First-principles data

[rev-vdW-DF2] AlClI3(ads) on RhAl(110) with Al/Rh termination (remark: some starts fell apart, so it may be short-lived): shortest I-Rh distance (adsorbate I, surface Rh) = 2.78 angstrom, shortest I-Al distance (adsorbate I, surface Al) = 3.15 angstrom, internal Al-Cl bond length of the adsorbate = 2.11 angstrom, longest Al-I bond length in the adsorbate = 2.69 angstrom
[rev-vdW-DF2] HI(ads) on I-precovered Rh(111) with an I areal density of 6.0 × 10^14 cm⁻², in-plane cell area 1.01 nm²: shortest I-Rh distance (adsorbate I, surface Rh) = 2.69 angstrom, internal I-H bond length of the adsorbate = 1.72 angstrom